ZrTlAl$_2$ (P4/mmm) | DFT-LDA | elastic stiffness c33: 147.6 GPa | elastic stiffness c44: 43.13 GPa | Hill-averaged Poisson ratio: 0.354
Ti$_5$WFe$_4$ (P4/mmm), at 4 GPa | DFT (PBEsol) | elastic stiffness c33: 346.0 GPa | elastic stiffness c44: 79.98 GPa | Hill-averaged Poisson ratio: 0.327 | polycrystalline longitudinal sound velocity: 6.367 km/s | polycrystalline transverse sound velocity: 3.228 km/s | Debye temperature (elastic): 459.9 K
ordered Zr$_{0.5}$Ti$_{0.5}$NiSi (R3m), fixed ZrTiPt$_2$Si$_2$ cell | r2SCAN meta-GGA | elastic stiffness c33: 149.0 GPa | elastic stiffness c44: 59.10 GPa | Hill-averaged Poisson ratio: 0.170 | polycrystalline longitudinal sound velocity: 5.646 km/s | polycrystalline transverse sound velocity: 3.561 km/s | Debye temperature (elastic): 445.7 K
CaTa$_2$O$_6$ (P4/mmm) | r2SCAN meta-GGA | elastic stiffness c33: 472.6 GPa | elastic stiffness c44: 56.98 GPa | Hill-averaged Poisson ratio: 0.303 | polycrystalline longitudinal sound velocity: 7.180 km/s | polycrystalline transverse sound velocity: 3.819 km/s | Debye temperature (elastic): 533.9 K